First-principles data

r2SCAN ΔSCF on r2SCAN+rVV10 geometries gives a surface Zn atom (bonded to 2 F and O, and to Cl of the adsorbate; 1.4 Å below the adsorbate-free surface's top heavy atom) beside intact adsorbed HfCl4 on fluorinated wurtzite ZnO(10-10), with 11.9 F per nm² (coverage 0.75 per nm²) (remark: its lab check passed, but had no case like this; the surface is metastable, as it has a lower form; at best metastable, as a reacted form is lower; a bond of the surface opens) a Zn 2p3/2 binding energy shift relative to the substrate peak of 1.23 eV, a Zn 2p3/2 XPS shift due to initial-state effects, measured from the substrate's own peak of 0.65 eV and a final-state contribution to the Zn 2p3/2 core-level shift relative to the substrate peak of 0.58 eV.